Simulation summary

The (100) surface of CrB-type PtNd (5.8 Å thick film) was studied in DFT (PBEsol), where its surface energy equals 1.3 J/m2.

Within DFT (r2SCAN), a neutral Ti antisite on the Ir site in IrTiSi [Pnma, No. 62] (24-atom supercell, referenced to the pure elements) is found to have a defect formation energy of 1.6 eV.

Within SevenNet-0 (machine-learned potential), AuSnAs [P3m1] is found to have an elastic constant C44 of 29.11 GPa, a Poisson's ratio (Hill average) of 0.410, a longitudinal speed of sound in a polycrystal of 2.851 km/s, a transverse speed of sound in a polycrystal of 1.112 km/s and an elastic Debye temperature of 131.9 K.

Within rev-vdW-DF2, a sheet of TlCdF2Br [P4mm] (1 layer) (remark: doubtful) is found to have an ionization energy of 3.0 eV.

Hf7TiC8 [C2/m] was studied in r2SCAN+SOC, where its density of states within about 0.4 eV of the Fermi level equals 0.123 states/eV per atom.

rock-salt CdO was studied in mBEEF, where its density of states within about 0.4 eV of the Fermi level equals 0.134 states/eV per atom.

Mg$_{2}$Sr$_{3}$BaSi$_{4}$O$_{14}$ [Cm, No. 8] was studied in rigid-ion Morse (force field), where its bulk modulus equals 71 GPa.

The (010) surface of MnSbS$_{2}$Cl [Pnma, No. 62] (3.8 Å thick film) was studied in r2SCAN+rVV10 (remark: not the ground state; doubtful: it includes the strain energy of another functional's geometry), where its surface energy equals 0.4 J/m2.

The (110) surface of InCuTiMg [P4mm, No. 99] (10.7 Å thick film) was studied in PET-OMat-S (machine-learned potential), where its surface energy equals 1.0 J/m2.

A neutral S-site vacancy (site 2 of 3) in InNa$_{5}$S$_{4}$ [P2$_{1}$/m, No. 11] (40-atom supercell, referenced to the pure elements) was studied in DFT (LDA) (remark: doubtful: it includes the strain energy of another functional's geometry), where its defect formation energy equals 2.8 eV.

Within DFT (r2SCAN), the (11-20) surface of InMnCsCl$_{6}$ [P312, No. 149] (6.5 Å thick film) is found to have an electron affinity of 3.8 eV.

Bi$_{4}$Y$_{5}$La$_{3}$As$_{2}$Te$_{2}$ [Cm, No. 8] was studied in hybrid DFT (HSE06), where its calculated band gap equals 0.0 eV.